DFT results

With RPA@r2SCAN, we obtain for MAX-phase V$_2$GaC an E$_f$ of -0.6 eV atom⁻¹.

With DFT-HSE06, we obtain for W$_2$B$_3$ (Cmcm) an E$_f$ of -0.2 eV atom⁻¹.

Calculations on Sc2GaS (P63/mmc) with DFT-r2SCAN yield an E$_f$ of -1.3 eV atom⁻¹.

Calculations on Sn3Pb3SeSTe4 (#1) (2 + 2 superlattice) with DFT-r2SCAN yield an E$_f$ of -0.4 eV atom⁻¹.

Calculations on LaAu$_2$Sn$_2$ (P4/nmm) with DFT-r2SCAN yield an E$_f$ of -0.7 eV atom⁻¹.

Calculations on BaAg$_2$ (P6/mmm) with DFT-HSE06 (remark: doubtful: it includes the strain energy of another functional's geometry) yield an E$_f$ of -0.3 eV atom⁻¹.

Calculations on Mo$_2$W$_2$Ir$_2$PtAg (Pmm2) (superlattice with a 1 + 1 repeat) with DFT-r2SCAN yield an E$_f$ of -0.1 eV atom⁻¹.

With RPA@r2SCAN, we obtain for T-YNbO$_4$ an E$_f$ of -3.4 eV atom⁻¹.

Calculations on Fe$_3$Ir (P6$_3$/mmc) with RPA@r2SCAN (remark: doubtful: a missing or small moment may come from starting with too little spin, or none) yield an E$_f$ of 0.0 eV atom⁻¹.

With DFT-r2SCAN, we obtain for Th$_2$SnPbS$_6$ (P$\bar{1}$) (superlattice with a 2 + 2 repeat) an E$_f$ of -1.6 eV atom⁻¹.

Calculations on Ta4VWMn2 (P4/mmm) (1 + 1 superlattice) with DFT-r2SCAN yield an E$_f$ of -0.1 eV atom⁻¹.

Calculations on a 2D form of Ni$_2$AsSe$_2$ with r2SCAN+D3(BJ) yield an E$_f$ of -0.3 eV atom⁻¹.

Calculations on LuScMn$_2$Ru$_2$Si$_2$Ge$_2$ (P2) (superlattice with a 2 + 2 repeat) with DFT-r2SCAN yield an E$_f$ of -0.7 eV atom⁻¹.

Calculations on Sr$_2$In$_2$Sn$_3$ (C2/m) with DFT-PBEsol yield an E$_f$ of -0.5 eV atom⁻¹.

Calculations on Fe$_4$Ni$_2$AlGa (P$\bar{4}$m2) (superlattice with a 1 + 1 repeat) with DFT (LDA) (remark: doubtful: it includes the strain energy of another functional's geometry) yield an E$_f$ of -0.2 eV atom⁻¹.

Calculations on PdCuSe$_4$ (P2/m) with DFT-HSE06 yield an E$_f$ of -0.2 eV atom⁻¹.

With DFT (LDA), we obtain for Ir$_2$Sn$_2$SeS (P$\bar{1}$) (superlattice with a 4 + 4 repeat) (remark: doubtful: it includes the strain energy of another functional's geometry) an E$_f$ of -0.5 eV atom⁻¹.

With DFT-PBEsol, we obtain for CuInSeS (Pmm2) (superlattice with a 1 + 1 repeat) an E$_f$ of -0.5 eV atom⁻¹.

Calculations on CoPdSi$_2$ (Pmn2$_1$) (superlattice with a 2 + 2 repeat) with MACE-MPA-0 (machine-learned potential) yield an E$_f$ of -0.5 eV atom⁻¹.

As measured, NbB2 (P6/mmm) has a formation enthalpy of -251.2 kJ/mol (298 K). Calculations on AlB2-type NbB2 (P6/mmm) with DFT-r2SCAN yield an E$_f$ of -0.8 eV atom⁻¹.

With SCAN, we obtain for CuCoO$_2$ delafossite (remark: doubtful: it includes the strain energy of another functional's geometry) an E$_f$ of -1.3 eV atom⁻¹.

Calculations on Au6CuPdIn2 (P3m1) (2 + 2 superlattice) with DFT-HSE06 (remark: doubtful: it includes the strain energy of another functional's geometry) yield an E$_f$ of -0.1 eV atom⁻¹.

With DFT-PBEsol, we obtain for Mg2Ag2AsP (P4mm) (1 + 1 superlattice) an E$_f$ of -0.3 eV atom⁻¹.

With r2SCAN-L, we obtain for ZrTiPt$_2$Ni$_2$Cd$_2$ (P$\bar{4}$m2) (superlattice with a 1 + 1 repeat) (remark: doubtful: it includes the strain energy of another functional's geometry) an E$_f$ of -0.4 eV atom⁻¹.